low-density a-InGaZnO4 model with ρ = 4.75 g·cm⁻³, O atom (bonded to 1 Ga and 2 Zn; 3.97 Å from the defect) at interstitial H (charge -1; as a hydroxyl; nearest metals Ga at 2.4 Å, Zn at 2.7 Å, In at 2.7 Å, In at 2.9 Å and Ga at 2.9 Å) by r2SCAN (remark: not checked against measurements; a learned potential made the glass; it may ionize in a larger cell; metals trap two of the electrons, and in HSE06 such forms are almost never as stable as charge +1; without the cell's charged background, about 0.2 eV higher per unit of positive charge; with the core hole its sign may differ) → initial-state ΔBE(O 1s) vs. the O mean in the defect-free film -0.25 eV, initial-state chemical shift of the O 1s XPS binding energy from the same atom's defect-free value -0.08 eV